Compound & Space group & System & Theory & Remark & Result \\
\hline
monoclinic Au8Al & C2/m, #12 & (100)-oriented surface, t_film = 17.6 Å & HSE06 & - & calculated band gap 0.00 eV \\
orthorhombic VAlF5 & Immm, #71 & - & GAM & - & magnetic moment 0.43 μB/atom \\
cubic B4AsP3 & P-43m, #215 & - & r2SCAN & - & volume 12.1 Å³/atom \\
monoclinic Mn4CrO8 & C2/m, #12 & zinc on the manganese site (Zn_Mn) (site 2 of 3), substituted fraction x = 1/8 & PBEsol+DMFT & not the ground state & largest lasting moment of a d shell in the paramagnet 4.801 μB; largest instantaneous moment of a d shell 4.821 μB \\
tetragonal Zr2TaSi2 & P4/mbm, #127 & (100)-oriented surface, t_film = 10.2 Å & HSE06 & - & density of states within about 0.2 eV of the Fermi level 0.616 states/eV per atom \\
orthorhombic CoPS & Pmn21, #31 & (010)-oriented surface, t_film = 13.1 Å & r2SCAN+rVV10 & - & work function 5.21 eV \\
orthorhombic TiNbMoCo & Imm2, #44 & - & LDA & - & calculated band gap 0.00 eV \\
monoclinic Sc3ZrO & Cm, #8 & - & PBEsol & - & density of states within about 0.4 eV of the Fermi level 1.076 states/eV per atom; shear modulus (Hill average) 48.52 GPa; Young's modulus (Hill average) 123.5 GPa; Poisson's ratio (Hill average) 0.273; longitudinal speed of sound in a polycrystal 5.968 km/s; transverse speed of sound in a polycrystal 3.337 km/s \\